Computed values

Task: estimate the r2SCAN+rVV10 result for one NH3 molecule in amorphous SiO2 (densified) (at one cell's bottleneck, in a ring of 8 Si and 8 O atoms, centred 1.74 Å from the nearest atom of the undisturbed glass, closest contact H to O 1.82 Å, at the transition state) (remark: the glass is a bond-switching model; one of the path's saddles is unconfirmed, so the barrier may be too low; a lower path may be missing).
Answer: highest harmonic frequency of the guest (host atoms fixed) 3550 cm-1, 2nd highest harmonic normal-mode frequency of the gas species with the glass network fixed 3480 cm-1, guest harm. vib. freq. (3rd highest, glass fixed) 3400 cm-1, 4th highest guest harmonic frequency in the frozen-host approximation 1630 cm-1, 5th highest guest harmonic frequency in the frozen-host approximation 1610 cm-1 and 6th highest guest harmonic frequency in the frozen-host approximation 1370 cm-1

Q: What does r2SCAN+rVV10 give for one CO2 molecule in amorphous SiO2 with one OH group to six Si (modelled as Si36O75H6) (at one cell's bottleneck, in a ring of 10 Si and 10 O atoms, centred 1.91 Å from the nearest atom of the undisturbed glass, closest contact O to H 2.18 Å, at the transition state) (remark: the glass is a bond-switching model)?
A: The 7th highest guest harmonic frequency in the frozen-host approximation is 200 cm-1 and the 8th highest guest harmonic frequency in the frozen-host approximation is 140 cm-1.

Task: estimate the r2SCAN+rVV10 result for one He atom in InGaZnO4 with an amorphous structure (at one cell's bottleneck, in a ring of 2 Ga, 2 Zn and 4 O atoms, centred 1.26 Å from the nearest atom of the undisturbed glass, closest contact He to O 2.07 Å, at the transition state) (remark: a learned potential made the glass; bonds of the glass change; the energy may include a settling of the glass).
Answer: highest harmonic frequency of the guest (host atoms fixed) 760 cm-1 and 2nd highest harmonic normal-mode frequency of the gas species with the glass network fixed 460 cm-1

Task: estimate the r2SCAN+rVV10 result for one triplet O2 molecule in Si4O5N2 with an amorphous structure (at one cell's lowest site, centred 2.69 Å from the nearest atom of the undisturbed glass, closest contact O to O 2.77 Å, at rest) (remark: a learned potential made the glass; the search can miss sites where the gas takes an electron or reacts).
Answer: highest harmonic frequency of the guest (host atoms fixed) 1630 cm-1, 2nd highest harmonic normal-mode frequency of the gas species with the glass network fixed 180 cm-1, guest harm. vib. freq. (3rd highest, glass fixed) 170 cm-1, 4th highest guest harmonic frequency in the frozen-host approximation 100 cm-1, 5th highest guest harmonic frequency in the frozen-host approximation 90 cm-1 and 6th highest guest harmonic frequency in the frozen-host approximation 40 cm-1

Task: estimate the r2SCAN+rVV10 result for one HCl molecule in a-C:H with a hydrogen content of 36 at.% (simulation cell C96H54) (at one cell's bottleneck, in a ring of 17 C atoms, centred 1.51 Å from the nearest atom of the undisturbed glass, closest contact H to C 1.92 Å, at the transition state) (remark: the glass is a bond-switching model; for the intact gas, which may also react with the glass).
Answer: highest harmonic frequency of the guest (host atoms fixed) 2400 cm-1, 2nd highest harmonic normal-mode frequency of the gas species with the glass network fixed 640 cm-1, guest harm. vib. freq. (3rd highest, glass fixed) 490 cm-1, 4th highest guest harmonic frequency in the frozen-host approximation 290 cm-1 and 5th highest guest harmonic frequency in the frozen-host approximation 260 cm-1

Q: What does r2SCAN+rVV10 give for one N2 molecule in amorphous Si44N62H26 (a model of SiN:H at 20 at.% H concentration) (at one cell's lowest site, centred 3.15 Å from the nearest atom of the undisturbed glass, closest contact N to H 2.59 Å, at rest) (remark: the glass is a bond-switching model; for the intact gas, which may also react with the glass)?
A: The highest harmonic frequency of the guest (host atoms fixed) is 2490 cm-1, the 2nd highest harmonic normal-mode frequency of the gas species with the glass network fixed is 120 cm-1, the guest harm. vib. freq. (3rd highest, glass fixed) is 90 cm-1, the 4th highest guest harmonic frequency in the frozen-host approximation is 60 cm-1 and the 5th highest guest harmonic frequency in the frozen-host approximation is 50 cm-1.

Q: What does r2SCAN+rVV10 give for one H2 molecule in hydrogenated amorphous silicon carbide (a-SiC:H, 42 at.% H, Si40C44H60 cell) (at one cell's lowest site, centred 2.37 Å from the nearest atom of the undisturbed glass, closest contact H to H 2.32 Å, at rest) (remark: the glass is a bond-switching model)?
A: The highest harmonic frequency of the guest (host atoms fixed) is 4350 cm-1, the 2nd highest harmonic normal-mode frequency of the gas species with the glass network fixed is 300 cm-1, the guest harm. vib. freq. (3rd highest, glass fixed) is 230 cm-1, the 4th highest guest harmonic frequency in the frozen-host approximation is 160 cm-1 and the 5th highest guest harmonic frequency in the frozen-host approximation is 120 cm-1.

Q: What does r2SCAN+rVV10 give for one CO molecule in SiBCN glass (H atomic fraction 8%, model stoichiometry Si28B24N54C8H10) (at one cell's bottleneck, in a ring of 8 Si, 3 B and 11 N atoms, centred 2 Å from the nearest atom of the undisturbed glass, closest contact O to H 2.20 Å, at the transition state) (remark: the glass is a bond-switching model; for the intact gas, which may also react with the glass)?
A: The highest harmonic frequency of the guest (host atoms fixed) is 2140 cm-1, the 2nd highest harmonic normal-mode frequency of the gas species with the glass network fixed is 330 cm-1, the guest harm. vib. freq. (3rd highest, glass fixed) is 230 cm-1, the 4th highest guest harmonic frequency in the frozen-host approximation is 200 cm-1 and the 5th highest guest harmonic frequency in the frozen-host approximation is 170 cm-1.

Q: What does r2SCAN+rVV10 give for one He atom in Si2N2O with an amorphous structure (at one cell's bottleneck, in a ring of 6 Si, 5 N and 1 O atoms, centred 1.97 Å from the nearest atom of the undisturbed glass, closest contact He to O 2.09 Å, at the transition state) (remark: a learned potential made the glass)?
A: The highest harmonic frequency of the guest (host atoms fixed) is 700 cm-1 and the 2nd highest harmonic normal-mode frequency of the gas species with the glass network fixed is 340 cm-1.

Task: estimate the r2SCAN+rVV10 result for one HF molecule in phosphosilicate glass with one P to eight Si (modelled as Si32P4O74) (at one cell's lowest site, centred 2.25 Å from the nearest atom of the undisturbed glass, closest contact H to O 1.48 Å, at rest) (remark: the glass is a bond-switching model).
Answer: highest harmonic frequency of the guest (host atoms fixed) 3010 cm-1, 2nd highest harmonic normal-mode frequency of the gas species with the glass network fixed 910 cm-1, guest harm. vib. freq. (3rd highest, glass fixed) 880 cm-1, 4th highest guest harmonic frequency in the frozen-host approximation 300 cm-1, 5th highest guest harmonic frequency in the frozen-host approximation 120 cm-1 and 6th highest guest harmonic frequency in the frozen-host approximation 60 cm-1

Task: estimate the r2SCAN+rVV10 result for one Kr atom in AlN with an amorphous structure (at one cell's bottleneck, centred 1.99 Å from the nearest atom of the undisturbed glass, closest contact Kr to Al 2.35 Å, at the transition state) (remark: a learned potential made the glass; bonds of the glass change; a lower path may be missing).
Answer: highest harmonic frequency of the guest (host atoms fixed) 270 cm-1 and 2nd highest harmonic normal-mode frequency of the gas species with the glass network fixed 220 cm-1

Task: estimate the r2SCAN+rVV10 result for one Ar atom in Al3O3N with an amorphous structure (at one cell's bottleneck, in a ring of 7 Al, 2 N and 5 O atoms, centred 0.81 Å from the nearest atom of the undisturbed glass, closest contact Ar to Al 2.39 Å, at the transition state) (remark: a learned potential made the glass; bonds of the glass change; a lower path may be missing).
Answer: highest harmonic frequency of the guest (host atoms fixed) 330 cm-1 and 2nd highest harmonic normal-mode frequency of the gas species with the glass network fixed 200 cm-1

Task: estimate the r2SCAN+rVV10 result for one N2 molecule in Al2O3 with an amorphous structure (at one cell's bottleneck, in a ring of 5 Al and 5 O atoms, centred 1.66 Å from the nearest atom of the undisturbed glass, closest contact N to Al 2.02 Å, at the transition state) (remark: a learned potential made the glass; bonds of the glass change; for the intact gas, which may also react with the glass; the gas is partly an ion, which semilocal DFT favours; a lower path may be missing).
Answer: highest harmonic frequency of the guest (host atoms fixed) 2170 cm-1, 2nd highest harmonic normal-mode frequency of the gas species with the glass network fixed 540 cm-1, guest harm. vib. freq. (3rd highest, glass fixed) 470 cm-1, 4th highest guest harmonic frequency in the frozen-host approximation 380 cm-1 and 5th highest guest harmonic frequency in the frozen-host approximation 370 cm-1

Q: What does r2SCAN+rVV10 give for one Ar atom in amorphous Al2SiO5 (at one cell's lowest site, centred 2.91 Å from the nearest atom of the undisturbed glass, closest contact Ar to O 3.00 Å, at rest) (remark: a learned potential made the glass; bonds of the glass change)?
A: The highest harmonic frequency of the guest (host atoms fixed) is 110 cm-1, the 2nd highest harmonic normal-mode frequency of the gas species with the glass network fixed is 70 cm-1 and the guest harm. vib. freq. (3rd highest, glass fixed) is 60 cm-1.

Q: What does r2SCAN+rVV10 give for one Kr atom in ZrO2 with an amorphous structure (at one cell's lowest site, centred 2.26 Å from the nearest atom of the undisturbed glass, closest contact Kr to O 2.53 Å, at rest) (remark: a learned potential made the glass; bonds of the glass change)?
A: The highest harmonic frequency of the guest (host atoms fixed) is 210 cm-1, the 2nd highest harmonic normal-mode frequency of the gas species with the glass network fixed is 150 cm-1 and the guest harm. vib. freq. (3rd highest, glass fixed) is 90 cm-1.

Task: estimate the r2SCAN+rVV10 result for one H2 molecule in SiCO glass without hydrogen (carbon content 9 at.%, represented by Si42C10O64) (at one cell's bottleneck, in a ring of 12 Si, 1 C and 11 O atoms, centred 2.84 Å from the nearest atom of the undisturbed glass, closest contact H to O 2.49 Å, at the transition state) (remark: the glass is a bond-switching model).
Answer: highest harmonic frequency of the guest (host atoms fixed) 4390 cm-1, 2nd highest harmonic normal-mode frequency of the gas species with the glass network fixed 310 cm-1, guest harm. vib. freq. (3rd highest, glass fixed) 280 cm-1, 4th highest guest harmonic frequency in the frozen-host approximation 200 cm-1 and 5th highest guest harmonic frequency in the frozen-host approximation 150 cm-1

Q: What does r2SCAN+rVV10 give for one Ne atom in Si3N4 with an amorphous structure (at one cell's lowest site, centred 2.7 Å from the nearest atom of the undisturbed glass, closest contact Ne to N 2.72 Å, at rest) (remark: a learned potential made the glass)?
A: The highest harmonic frequency of the guest (host atoms fixed) is 200 cm-1, the 2nd highest harmonic normal-mode frequency of the gas species with the glass network fixed is 170 cm-1 and the guest harm. vib. freq. (3rd highest, glass fixed) is 90 cm-1.

Q: What does r2SCAN+rVV10 give for one N2 molecule in organosilicate glass (SiCOH) with CH2 as a quarter of its bridges (modelled as Si32C16O48H32) (at one cell's lowest site, centred 3.25 Å from the nearest atom of the undisturbed glass, closest contact N to H 2.98 Å, at rest) (remark: the glass is a bond-switching model)?
A: The highest harmonic frequency of the guest (host atoms fixed) is 2490 cm-1, the 2nd highest harmonic normal-mode frequency of the gas species with the glass network fixed is 60 cm-1, the guest harm. vib. freq. (3rd highest, glass fixed) is 40 cm-1 and the 4th highest guest harmonic frequency in the frozen-host approximation is 30 cm-1.

Q: What does r2SCAN+rVV10 give for one Cl2 molecule in low-k organosilicate glass (SiCOH) with a 1:3 CH3:Si ratio (Si30C10O55H30 supercell) (at one cell's lowest site, centred 2.51 Å from the nearest atom of the undisturbed glass, closest contact Cl to H 2.92 Å, at rest) (remark: the glass is a bond-switching model)?
A: The highest harmonic frequency of the guest (host atoms fixed) is 550 cm-1, the 2nd highest harmonic normal-mode frequency of the gas species with the glass network fixed is 80 cm-1, the guest harm. vib. freq. (3rd highest, glass fixed) is 70 cm-1, the 4th highest guest harmonic frequency in the frozen-host approximation is 60 cm-1, the 5th highest guest harmonic frequency in the frozen-host approximation is 60 cm-1 and the 6th highest guest harmonic frequency in the frozen-host approximation is 30 cm-1.

Task: estimate the r2SCAN+rVV10 result for one Kr atom in Si28B6P4O75 glass (a borophosphosilicate with Si, B and P in the atomic proportions 14:3:2) (at one cell's bottleneck, in a ring of 7 Si, 1 B and 8 O atoms, centred 1.66 Å from the nearest atom of the undisturbed glass, closest contact Kr to B 2.58 Å, at the transition state) (remark: the glass is a bond-switching model).
Answer: highest harmonic frequency of the guest (host atoms fixed) 200 cm-1 and 2nd highest harmonic normal-mode frequency of the gas species with the glass network fixed 90 cm-1

Task: estimate the r2SCAN+rVV10 result for one N2 molecule in organosilicate glass (SiCOH) with one methyl group to each Si (modelled as Si22C22O33H66) (at one cell's bottleneck, centred 1.94 Å from the nearest atom of the undisturbed glass, closest contact N to H 2.44 Å, at the transition state) (remark: the glass is a bond-switching model; what the saddle joins is unconfirmed; a lower path may be missing; the top is approximate, as no saddle converged).
Answer: highest harmonic frequency of the guest (host atoms fixed) 2490 cm-1, 2nd highest harmonic normal-mode frequency of the gas species with the glass network fixed 160 cm-1, guest harm. vib. freq. (3rd highest, glass fixed) 150 cm-1, 4th highest guest harmonic frequency in the frozen-host approximation 130 cm-1 and 5th highest guest harmonic frequency in the frozen-host approximation 120 cm-1

Task: estimate the r2SCAN+rVV10 result for one Kr atom in fluorinated silica glass (SiOF) at 7 at.% F (simulated as Si36F8O68) (at one cell's bottleneck, in a ring of 7 Si and 7 O atoms, centred 2.02 Å from the nearest atom of the undisturbed glass, closest contact Kr to O 2.79 Å, at the transition state) (remark: the glass is a bond-switching model).
Answer: highest harmonic frequency of the guest (host atoms fixed) 170 cm-1 and 2nd highest harmonic normal-mode frequency of the gas species with the glass network fixed 120 cm-1

Task: estimate the r2SCAN+rVV10 result for one N2 molecule in HfO2 with an amorphous structure (at one cell's bottleneck, centred 1.35 Å from the nearest atom of the undisturbed glass, closest contact N to O 2.12 Å, at the transition state) (remark: a learned potential made the glass; bonds of the glass change; for the intact gas, which may also react with the glass; the gas reacts beyond the saddle; a lower path may be missing).
Answer: highest harmonic frequency of the guest (host atoms fixed) 2150 cm-1, 2nd highest harmonic normal-mode frequency of the gas species with the glass network fixed 550 cm-1, guest harm. vib. freq. (3rd highest, glass fixed) 460 cm-1, 4th highest guest harmonic frequency in the frozen-host approximation 370 cm-1 and 5th highest guest harmonic frequency in the frozen-host approximation 260 cm-1

Q: What does r2SCAN+rVV10 give for one N2 molecule in a-Si:H (10% H, H12Si108 cell) (at one cell's bottleneck, in a ring of 11 Si atoms, centred 1.28 Å from the nearest atom of the undisturbed glass, closest contact N to H 2.22 Å, at the transition state) (remark: a learned potential made the glass; for the intact gas, which may also react with the glass; the gas is partly an ion, which semilocal DFT favours)?
A: The highest harmonic frequency of the guest (host atoms fixed) is 2230 cm-1, the 2nd highest harmonic normal-mode frequency of the gas species with the glass network fixed is 320 cm-1, the guest harm. vib. freq. (3rd highest, glass fixed) is 300 cm-1, the 4th highest guest harmonic frequency in the frozen-host approximation is 250 cm-1 and the 5th highest guest harmonic frequency in the frozen-host approximation is 170 cm-1.